Simulation summary

AlClF₂ adsorbed on Al-terminated γ-TiAl(110) by rev-vdW-DF2 => shortest bond from adsorbate Al to surface Ti 2.76 Å, shortest bond from adsorbate Al to surface Al 2.77 Å, shortest bond from adsorbate F to surface Al 1.90 Å, Al-Cl bond length within the adsorbate 2.15 Å, Al-F bond length within the adsorbate 1.84 Å